{"compound": "Pd₃Bi₂Sb₂", "space_group": "C2/m", "system": "Sb-121 Mossbauer data", "method": "DFT (r2SCAN)", "Sb IS vs. InSb [mm/s]": -1.04, "Sb Mössbauer quadrupole coupling constant e²qQ [mm/s]": -6.23, "electric field gradient Vzz at Sb [×10²¹ V/m²]": 14.2, "EFG asymmetry parameter η at the Sb site": 0.92}